interstitial O near the interface of amorphous SiO2 on amorphous InGaZnO4, 5.7 Å into the amorphous InGaZnO4 from interface 1, bonded to 1 In + 1 O + 1 Zn at charge +2, bonded to 2 Ga + 1 In + 1 Zn at charge -2 by HISS (remark: one site in one model; shallow levels aren't counted; includes a wider rearrangement of the stack; the defect moves or rebonds away from this site; its depth differs with its charge) -> stable charge with the Fermi level at the VBM of amorphous InGaZnO4 2 e, stable charge with the Fermi level at the CBM of amorphous InGaZnO4 -2 e
melt-quenched amorphous InGaZnO4 (quench rate 3 K/ps), O atom (bonded to 1 In and 3 Zn; 3.63 Å from the defect) at an O vacancy (charge +2; the missing O was bonded to 1 Ga and 2 Zn; nearest metals Zn at 2.2 Å, Ga at 2.7 Å, Zn at 2.8 Å, Zn at 3.0 Å and Ga at 3.5 Å) by DFT (r2SCAN) (remark: such values missed their lab check; a learned potential made the glass; includes a lasting rearrangement of the glass) -> quadrupole coupling C_Q of ¹⁷O 2.36 MHz, field-gradient asymmetry η 0.80